Ag17As33S50 glass; DFT (r2SCAN) (remark: a learned potential made the glass); static relative permittivity ε_r: 15.634